| crystal | symmetry | system | functional | remark | result |
|---|---|---|---|---|---|
| tetragonal AgCuAl$_{2}$S$_{4}$ | I$\bar{4}$2m | - | r2SCAN+rVV10 | - | computed widest band gap in the vicinity of the Fermi level 1.822 eV; computed HOMO-LUMO gap 1.822 eV |
| orthorhombic ordered Mg$_{0.5}$Zn$_{0.5}$Se(010) surface | Pmc2$_{1}$ | slab thickness = 7.1 Å | WC | doubtful: it includes the strain energy of another functional's geometry | E$_{surf}$ 0.47 J/m^2 |